Crystal, Space group, Functional, Result
KMn5Br12, C2/m, r2SCAN+U+rVV10, net magnetic moment 1.33 μB/atom
Ti3RuTe6, R-3, r2SCAN, "electrons per atom (filled shells, Te 5p) 4.3; band centre from the Fermi level (filled shells, Te 5p) -3.55 eV"